Calculated properties

Formula, Space group, System, Theory, Remark, Result
Zn2ScSbS6, "R3, no. 146", -, MACE-MPA-0 (machine-learned potential), -, formation energy from the elements -0.63 eV atom⁻¹
MnScAsO, "P4/nmm, no. 129", -0.5% equibiaxial strain in (001), HSE, doubtful, strain energy 0.553 meV per atom; mean in-plane stress (negative in compression) -1.033 GPa
Mg4Se3Te, "Cm, no. 8", -, r²SCAN, -, maximum zone-centre vibrational frequency of the computational cell 308.9 cm^-1
InBiSb2S6, "R3m, no. 160", -, DFT-LDA, -, formation energy from the elements -0.57 eV atom⁻¹
Na4Rb2KCsTe4, "I4mm, no. 107", -, AM05, -, calculated min. direct gap 2.046 eV
In2ScLa5N2, "I4/mmm, no. 139", -, HSE, -, D(E) averaged from about 0.2 eV below to about 0.2 eV above EF 0.409 states/eV per atom
Al2Fe3Hf, "Cmmm, no. 65", -, GGA-PBEsol, -, net spin moment 0.22 Bohr magnetons per atom
AlTlCu2S4, "I-4, no. 82", -, GGA-PBEsol, -, c44 38.99 GPa; maximum zone-centre vibrational frequency of the computational cell 411.4 cm^-1; VRH Poisson's ratio 0.340; polycrystalline longitudinal elastic wave velocity vl 4.729 km s⁻¹; transverse sound velocity vt of the polycrystalline aggregate 2.331 km s⁻¹; Debye temperature (elastic) 287.9 K